Calculated properties

[HSE06 ΔSCF on r²SCAN geometries] rutile GeO₂ [P4₂/mnm, tetragonal], N–vacancy complex (N_O–V_O), charge -1, atom: O with 3 Ge at 1.83 to 1.91 Å, 2.5 Å from the defect (remark: such values missed their lab check): ΔBE(O 1s) vs. defect-free bulk = -0.93 eV
[r2SCAN] PtSi [Pnma, orthorhombic], freestanding 0.84-nm-thick (100)-oriented thin film, 12 atomic layers thick, Si surface and Pt subsurface layers on each side, 0.96 Å apart before relaxation (remark: not checked against measurements): excess energy with respect to bulk at 0 K = 0.361 eV/atom, (E − E_bulk)/A at 0 K (A the nominal surface area) = 1.61 J/m²
[ωB97X-D3(BJ)] AlH(CH₃)₂ + HCOOH → Al(HCOO)(CH₃)₂ + H₂ TS (protolysis, gas phase), via the spin-singlet route: interatomic distance of the nascent H-H bond = 1.05 Å, Mayer bond order of the forming H-H bond = 0.41
[transition-state theory on r²SCAN+rVV10] clean Ru(0001) surface, reaction CoCp(CO)2 → Co(C5H5)(CO)* + CO* (CoCp(CO)2 = dicarbonyl(cyclopentadienyl)cobalt) at a full inhibitor layer of butanethiol (bound by BuSH → C4H9S* + ½ H2; 5.7 per nm²), less one molecule per cell,, at a gas pressure of 10 Pa, in a 1.57 nm² simulation cell (remark: not checked against measurements; from a constrained structure, not a true saddle; the inhibitors move aside, over an unknown barrier; the top may be a constrained point on the way into the layer; with estimated vibrations): base-10 logarithm of the Arrhenius A factor for reaction from the adsorbed precursor state in s⁻¹ at 250 °C = 12.1, log k (base 10, k in s⁻¹) for the surface reaction from the adsorbed state at 250 °C = -1.4
[ωB97M-V//ωB97X-D3(BJ)] post-reaction complex of the ligand exchange RhF₆ + AlCl₃ → RhClF₅ + AlCl₂F in the gas phase, quartet state (remark: not checked against measurements): enthalpy relative to the separated reactants at 298 K = -288.8 kJ/mol
[PBEsol on HSE06 geometries] wurtzite AlN, C–H complex (C_N–Hᵢ), charge -1, spin 1/2, about Cs symmetry, nucleus: Al with 4 N at 1.85 to 1.90 Å, 4.06 Å from the atom with the most spin, mean of 2 alike (remark: this charge is never the stable one): ²⁷Al CQ = -2.83 MHz, net spin within the atom's Voronoi cell = 0.006 electrons
[ωB97M-V//ωB97X-D3(BJ)] gaseous Cr(PF3)⁻, anion of: (trifluorophosphine)chromium: spin multiplicity of the ground state = 6
[transition-state theory on rev-vdW-DF2//r²SCAN+rVV10] a-Si₃N₄ with 4.3 NH₂/nm² and 4.3 NH/nm², reaction Ru(tmm)(CO)3 → Ru(tmm)(CO)2* + CO (Ru(tmm)(CO)3 = tricarbonyl(trimethylenemethane)ruthenium) at a full inhibitor layer of benzotriazole (bound by benzotriazole + NH2* → C6H4N3* + NH3; 3.4 per nm²), less one molecule per cell,, at a gas pressure of 10 Pa, in a 1.16 nm² simulation cell (remark: not checked against measurements; an unconfirmed saddle; its edge-sharing tetrahedra may be unusually reactive; one patch of a glass that a learned potential made; the slab has a lower form; with estimated vibrations): log10 of the net turnover frequency in s⁻¹ at 150 °C, neglecting competing reactions = -16.7, log10 of the net turnover frequency in s⁻¹ at 250 °C, neglecting competing reactions = -13.6, log10 of the net turnover frequency in s⁻¹ at 350 °C, neglecting competing reactions = -11.4
[r2SCAN] WC [P-6m2], free-standing 0.97 nm diameter [10-10] nanowire, 36 atoms per repeat, as W18C18: bond deficit of the ideal cut normalised to the bulk bond count (r_cut = 2.64 Å) = 24 %, proportion of under-coordinated atoms in the unrelaxed, as-cut geometry = 61 %
[PBEsol on rescaled r²SCAN geometries] Cu [Fm3̄m, cubic], substitutional-interstitial Ti-C pair (Ti on the Cu site), separated by 4.08 Å, 1 host atom adjacent to both, 6 Cu around C, 108-site supercell (remark: not checked against measurements): binding energy of the complex (positive if association is favoured) = -0.011 eV
[r²SCAN on r²SCAN+rVV10 geometries] pristine monoclinic HfO₂(1̄11), surface Hf atom (bonded to 6 O, and to F of the adsorbate; 1.4 Å below the adsorbate-free surface's top heavy atom; one of 2 alike) beside reacted WF6 (split into F5W (on Hf and O) and F (on Hf)), surface coverage 0.76 nm⁻² (remark: other products may be lower): ground-state q_Bader(Hf) = 2.65 e, QTAIM charge of Hf in the presence of the core hole, including the hole's charge = 2.81 e, highest minus lowest initial-state Hf 4f7/2 core-level shift (CLS) among like atoms = 0.24 eV
[optB88-vdW//rev-vdW-DF2] CHCN adsorbed on Si-terminated NiSi2(111) (remark: the same calculation in rev-vdW-DF2 missed its lab check): formation energy taking CH₄(g), NH₃(g) and H₂(g) as reference states = 3.43 eV